Simulation summary

At the ωB97M-V//ωB97X-D3(BJ) level, gaseous MoH2F3⁺ (rearranged, cation of: trifluorodihydridomolybdenum) shows a ground state multiplicity M of 3.
At the hybrid DFT (HSE06) level, a H–Mg defect pair (H_i–Mg_Al) in alpha-alumina [#167] (charge -1, spin 1/2, about C3 symmetry, nucleus: Mg with 1 H at 1.90 Å and 6 O at 1.99 to 2.07 Å, part of the defect, 1.9 Å from the atom with the most spin) (remark: this charge is never the stable one; the isotropic part lacks core polarization) shows an isotropic part of the ²⁵Mg hyperfine tensor of 1.96 MHz and an anisotropic ²⁵Mg hyperfine coupling constant b (A∥ = a + 2b) of -1.02 MHz.
According to PBEsol on HSE06 geometries, interstitial Fe in beta-Si3N4 [P63/m] (charge +1, spin 3/2, about S6 symmetry, nucleus: Si with 4 N at 1.72 to 1.76 Å, 3.47 Å from the atom with the most spin, mean of 6 alike) has a local spin population from Voronoi analysis of 0.001 electrons.
At the hybrid DFT (HSE06) level, an N vacancy near the interface of Al2O3 on GaN(0001) (1.5 Å into the GaN from interface 1, the Ga face, (0001), of GaN against Al2O3, at a site bonded to 4 Ga) (remark: one site in one model; the defect moves or rebonds away from this site; this method missed its lab check) shows an isotropic 69Ga hyperfine splitting constant of the atom bearing the most spin density, in the +2 charge state of 2605.5 MHz.
At the HISS level, one F atom replacing one O atom in amorphous In-Zn oxide (In:Zn atomic ratio 2:1) (at an O site originally bonded to In at 2.11 Å, In at 2.14 Å, In at 2.16 Å, Zn at 2.39 Å, Fermi level at the conduction band minimum, against ½F2 and ½O2) (remark: a learned potential made the glass; not checked against measurements; one site in one model) shows an energy of formation for charge state +1 of -1.80 eV.
According to DFT (r2SCAN), polar orthorhombic (Pca21) ZrO2 with Gd on 6.25% of the cation sites and compensating vacancies on 1.56% of the O sites ((001) film at -2% biaxial strain, one quasi-random Zr30Gd2O63 cell, uniform polarization reversal with oxygen crossing the cation planes, through Pbcm) (remark: not checked against measurements) has a ferroelectric switching barrier of 149.2 meV per formula unit, a reaction energy of polarization switching, E_final − E_initial, without dopant rearrangement of 17.5 meV per formula unit and a spontaneous polarization Ps (half the switched charge along c) of 68.4 μC/cm2.
According to DFT (LDA), rutile-type TiO2 with 1 substitutional Sc on the Ti sublattice and 1 interstitial H per 8-formula-unit cell (lowest arrangement found, stress-free, space group P1, the ideal rutile cell's axes a ≤ b, single domain at 0 K and fixed strain) (remark: the same calculation in r2SCAN+rVV10 missed its lab check; undoped rutile TiO2 comes out much too soft) has a minimum eigenvalue of the total (electronic + ionic) dielectric tensor of 61.1, an intermediate principal static dielectric constant of 88.9 and a largest eigenvalue of the static dielectric tensor of 111.
According to DFT (r2SCAN), polar orthorhombic (Pca21) HfO2 with Lu on 3.12% of the cation sites and Nb on 3.12% of the cation sites (stress-free, one quasi-random Hf30LuNbO64 cell, uniform polarization reversal through the tetragonal structure) (remark: the same calculation in r2SCAN+rVV10 missed its lab check; real films switch at far lower fields) has an Ec,int from the path's maximum slope, forward direction of 17.7 MV/cm and an intrinsic coercive field for backward switching, from the steepest slope of the energy path of 17.1 MV/cm.